Nb (columbium) (Im-3m), freestanding NW (wire axis ∥ [110], D = 1.34 nm), longitudinal transport at 300 K, 36 atoms per period by r2SCAN (remark: not checked against measurements; magnetic here, unlike the bulk, perhaps spuriously; functionals differ widely on its moments; the k-mesh may miscount a channel) => ballistic conductance 9.92 G₀, ballistic conductance per cross-sectional area 0.548 ×10¹⁵ S/m², ratio to the bulk's ballistic conductance per area 0.297, ratio to the bulk's conductivity (at the same constant relaxation time) 0.136, share of the ballistic conductance in the majority spin channel 42 %
Os (osmium) (P6₃/mmc), freestanding NW (wire axis ∥ [10-10], D = 0.95 nm), longitudinal transport at 300 K, 24 atoms per period by PBEsol on rescaled r²SCAN geometries (remark: not checked against measurements; functionals differ widely on its moments) => ballistic conductance 6.82 G₀, ballistic conductance per cross-sectional area 0.749 ×10¹⁵ S/m², ratio to the bulk's ballistic conductance per area 0.659, ratio to the bulk's conductivity (at the same constant relaxation time) 0.191, share of the ballistic conductance in the majority spin channel 49 %
VSi₂ (vanadium disilicide) (P6₂22), freestanding NW (wire axis ∥ [2-1-10], D = 0.79 nm), periodic V₆Si₁₂ cell of 18 atoms, current parallel to the wire, at 300 K by r2SCAN (remark: not checked against measurements; partly reconstructed from the ideal cut; magnetic here, unlike the bulk, perhaps spuriously; functionals differ widely on its moments) => ballistic conductance (Fermi level shifted by -0.2 eV) 2.46 G₀, ballistic conductance (Fermi level shifted by -0.1 eV) 2.56 G₀, ballistic conductance (Fermi level shifted by +0.1 eV) 2.14 G₀, ballistic conductance (Fermi level shifted by +0.2 eV) 1.25 G₀
Al (aluminium) (Fm-3m), freestanding NW (wire axis ∥ [100], D = 1.03 nm), longitudinal transport at 300 K, 21 atoms per period by r2SCAN (remark: not checked against measurements) => ballistic conductance (Fermi level shifted by -0.2 eV) 17.2 G₀, ballistic conductance (Fermi level shifted by -0.1 eV) 16.0 G₀, ballistic conductance (Fermi level shifted by +0.1 eV) 13.4 G₀, ballistic conductance (Fermi level shifted by +0.2 eV) 12.7 G₀
WSi₂ (tungsten silicide) (I4/mmm), freestanding NW (wire axis ∥ [110], D = 0.48 nm), periodic W₂Si₄ cell of 6 atoms, current parallel to the wire, at 300 K by PBEsol + non-self-consistent spin-orbit coupling on rescaled r²SCAN geometries (remark: not checked against measurements; partly reconstructed from the ideal cut; run without spin, though it may be magnetic) => ballistic conductance 1.58 G₀, ballistic conductance per cross-sectional area 0.692 ×10¹⁵ S/m², ratio to the bulk's ballistic conductance per area 5.24, ratio to the bulk's conductivity (at the same constant relaxation time) 3.30
NiAl (Pm-3m), free-standing 0.86 nm diameter [110] nanowire, 20 atoms per repeat, as Al10Ni10, 300 K, current along the wire by RPBE on rescaled r²SCAN geometries (remark: not checked against measurements) => ballistic conductance (Fermi level shifted by -0.2 eV) 3.53 G₀, ballistic conductance (Fermi level shifted by -0.1 eV) 5.16 G₀, ballistic conductance (Fermi level shifted by +0.1 eV) 6.11 G₀, ballistic conductance (Fermi level shifted by +0.2 eV) 7.65 G₀
NiSi (Pnma), free-standing 1.09 nm diameter [100] nanowire, 40 atoms per repeat, as Ni20Si20, 300 K, current along the wire by r2SCAN (remark: not checked against measurements; partly reconstructed from the ideal cut) => ballistic conductance 3.99 G₀, ballistic conductance per cross-sectional area 0.332 ×10¹⁵ S/m², ratio to the bulk's ballistic conductance per area 0.513, ratio to the bulk's conductivity (at the same constant relaxation time) 0.208
Au (gold) (Fm-3m), freestanding NW (wire axis ∥ [110], D = 0.48 nm), longitudinal transport at 300 K, 3 atoms per period by RPBE on rescaled r²SCAN geometries (remark: not checked against measurements) => ballistic conductance 3.00 G₀, ballistic conductance per cross-sectional area 1.24 ×10¹⁵ S/m², ratio to the bulk's ballistic conductance per area 1.42, ratio to the bulk's conductivity (at the same constant relaxation time) 1.16
NiSi2 (Fm-3m), free-standing 0.63 nm diameter [110] nanowire, 9 atoms per repeat, as Ni3Si6, 300 K, current along the wire by RPBE on rescaled r²SCAN geometries (remark: not checked against measurements) => ballistic conductance 4.85 G₀, ballistic conductance per cross-sectional area 1.18 ×10¹⁵ S/m², ratio to the bulk's ballistic conductance per area 1.99, ratio to the bulk's conductivity (at the same constant relaxation time) 2.34
Pd₂Si (dipalladium silicide) (P-62m), freestanding NW (wire axis ∥ [2-1-10], D = 0.58 nm), periodic Pd₈Si₄ cell of 12 atoms, current parallel to the wire, at 300 K by PBEsol on rescaled r²SCAN geometries (remark: not checked against measurements; partly reconstructed from the ideal cut) => ballistic conductance (Fermi level shifted by -0.2 eV) 0.734 G₀, ballistic conductance (Fermi level shifted by -0.1 eV) 1.64 G₀, ballistic conductance (Fermi level shifted by +0.1 eV) 1.64 G₀, ballistic conductance (Fermi level shifted by +0.2 eV) 1.06 G₀
RhSi (rhodium monosilicide) (P2₁3), freestanding NW (wire axis ∥ [110], D = 1.16 nm), periodic Rh₂₇Si₂₇ cell of 54 atoms, current parallel to the wire, at 300 K by r2SCAN (remark: not checked against measurements) => ballistic conductance 2.40 G₀, ballistic conductance per cross-sectional area 0.177 ×10¹⁵ S/m², ratio to the bulk's ballistic conductance per area 1.81, ratio to the bulk's conductivity (at the same constant relaxation time) 0.873
CoSi2 (Fm-3m), free-standing 1.04 nm diameter [100] nanowire, 36 atoms per repeat, as Co12Si24, 300 K, current along the wire by PBEsol on rescaled r²SCAN geometries (remark: not checked against measurements) => ballistic conductance 4.77 G₀, ballistic conductance per cross-sectional area 0.436 ×10¹⁵ S/m², ratio to the bulk's ballistic conductance per area 0.542, ratio to the bulk's conductivity (at the same constant relaxation time) 0.188, share of the ballistic conductance in the majority spin channel 46 %
Co (cobalt metal) (P6₃/mmc), freestanding NW (wire axis ∥ [0001], D = 0.45 nm), longitudinal transport at 300 K, 6 atoms per period by RPBE on rescaled PBEsol geometries (remark: not checked against measurements) => ballistic conductance 4.13 G₀, ballistic conductance per cross-sectional area 1.95 ×10¹⁵ S/m², ratio to the bulk's ballistic conductance per area 1.46, ratio to the bulk's conductivity (at the same constant relaxation time) 1.73, share of the ballistic conductance in the majority spin channel 36 %
NbSi₂ (niobium disilicide) (P6₂22), freestanding NW (wire axis ∥ [2-1-10], D = 0.84 nm), periodic Nb₆Si₁₂ cell of 18 atoms, current parallel to the wire, at 300 K by PBEsol + non-self-consistent spin-orbit coupling on rescaled r²SCAN geometries (remark: not checked against measurements; partly reconstructed from the ideal cut) => ballistic conductance 3.38 G₀, ballistic conductance per cross-sectional area 0.481 ×10¹⁵ S/m², ratio to the bulk's ballistic conductance per area 1.33, ratio to the bulk's conductivity (at the same constant relaxation time) 1.39
TaP (tantalum monophosphide) (I4₁md), freestanding NW (wire axis ∥ [110], D = 1.24 nm), periodic Ta₁₈P₁₈ cell of 36 atoms, current parallel to the wire, at 300 K by r2SCAN (remark: not checked against measurements; partly reconstructed from the ideal cut; the k-mesh may miscount a channel) => ballistic conductance 4.48 G₀, ballistic conductance per cross-sectional area 0.288 ×10¹⁵ S/m², ratio to the bulk's ballistic conductance per area 5.33, ratio to the bulk's conductivity (at the same constant relaxation time) 2.68
RuAl (ruthenium monoaluminide) (Pm-3m), freestanding NW (wire axis ∥ [111], D = 0.44 nm), periodic Al₃Ru₃ cell of 6 atoms, current parallel to the wire, at 300 K by r2SCAN (remark: not checked against measurements; magnetic here, unlike the bulk, perhaps spuriously) => ballistic conductance (Fermi level shifted by -0.2 eV) 2.20 G₀, ballistic conductance (Fermi level shifted by -0.1 eV) 2.33 G₀, ballistic conductance (Fermi level shifted by +0.1 eV) 1.07 G₀, ballistic conductance (Fermi level shifted by +0.2 eV) 1.55 G₀
NbP (niobium monophosphide) (I4₁md), freestanding NW (wire axis ∥ [110], D = 0.42 nm), periodic Nb₂P₂ cell of 4 atoms, current parallel to the wire, at 300 K by RPBE on rescaled r²SCAN geometries (remark: not checked against measurements; the relaxation wasn't fully converged) => ballistic conductance (Fermi level shifted by -0.2 eV) 1.49 G₀, ballistic conductance (Fermi level shifted by -0.1 eV) 1.50 G₀, ballistic conductance (Fermi level shifted by +0.1 eV) 2.12 G₀, ballistic conductance (Fermi level shifted by +0.2 eV) 2.13 G₀
Ag (metallic silver) (Fm-3m), freestanding NW (wire axis ∥ [100], D = 1.06 nm), longitudinal transport at 300 K, 21 atoms per period by PBEsol + non-self-consistent spin-orbit coupling on rescaled r²SCAN geometries (remark: not checked against measurements) => ballistic conductance 9.42 G₀, ballistic conductance per cross-sectional area 0.847 ×10¹⁵ S/m², ratio to the bulk's ballistic conductance per area 0.973, ratio to the bulk's conductivity (at the same constant relaxation time) 0.737
PtAl (P2₁3), freestanding NW (wire axis ∥ [111], D = 1.18 nm), periodic Al₃₂Pt₃₂ cell of 64 atoms, current parallel to the wire, at 300 K by RPBE on rescaled r²SCAN geometries (remark: not checked against measurements; the k-mesh may miscount a channel) => ballistic conductance (Fermi level shifted by -0.2 eV) 3.19 G₀, ballistic conductance (Fermi level shifted by -0.1 eV) 3.07 G₀, ballistic conductance (Fermi level shifted by +0.1 eV) 2.81 G₀, ballistic conductance (Fermi level shifted by +0.2 eV) 2.71 G₀
RhAl (rhodium aluminide) (Pm-3m), freestanding NW (wire axis ∥ [110], D = 0.8 nm), periodic Al₈Rh₈ cell of 16 atoms, current parallel to the wire, at 300 K by PBEsol + non-self-consistent spin-orbit coupling on rescaled r²SCAN geometries (remark: not checked against measurements) => ballistic conductance 3.41 G₀, ballistic conductance per cross-sectional area 0.528 ×10¹⁵ S/m², ratio to the bulk's ballistic conductance per area 1.25, ratio to the bulk's conductivity (at the same constant relaxation time) 0.883
Ir (iridium) (Fm-3m), freestanding NW (wire axis ∥ [110], D = 1.24 nm), longitudinal transport at 300 K, 23 atoms per period by PBEsol on rescaled r²SCAN geometries (remark: not checked against measurements; functionals differ widely on its moments; its moments gain little, and may vanish with more k-points) => ballistic conductance (Fermi level shifted by -0.2 eV) 25.5 G₀, ballistic conductance (Fermi level shifted by -0.1 eV) 25.7 G₀, ballistic conductance (Fermi level shifted by +0.1 eV) 26.2 G₀, ballistic conductance (Fermi level shifted by +0.2 eV) 25.6 G₀
Pt (platinum) (Fm-3m), freestanding NW (wire axis ∥ [100], D = 1.48 nm), longitudinal transport at 300 K, 45 atoms per period by PBEsol + non-self-consistent spin-orbit coupling (remark: not checked against measurements; the k-mesh may miscount a channel) => ballistic conductance 16.6 G₀, ballistic conductance per cross-sectional area 0.746 ×10¹⁵ S/m², ratio to the bulk's ballistic conductance per area 0.424, ratio to the bulk's conductivity (at the same constant relaxation time) 0.140
WC (P-6m2), free-standing 0.97 nm diameter [10-10] nanowire, 36 atoms per repeat, as W18C18, 300 K, current along the wire by PBEsol + non-self-consistent spin-orbit coupling on rescaled r²SCAN geometries (remark: not checked against measurements; a slightly lower magnetic state may exist) => ballistic conductance 2.24 G₀, ballistic conductance per cross-sectional area 0.235 ×10¹⁵ S/m², ratio to the bulk's ballistic conductance per area 0.788, ratio to the bulk's conductivity (at the same constant relaxation time) 0.186
Mo (molybdenum) (Im-3m), freestanding NW (wire axis ∥ [110], D = 1.71 nm), longitudinal transport at 300 K, 65 atoms per period by r2SCAN (remark: not checked against measurements; the k-mesh may miscount a channel) => ballistic conductance (Fermi level shifted by -0.2 eV) 12.1 G₀, ballistic conductance (Fermi level shifted by -0.1 eV) 15.5 G₀, ballistic conductance (Fermi level shifted by +0.1 eV) 14.3 G₀, ballistic conductance (Fermi level shifted by +0.2 eV) 15.0 G₀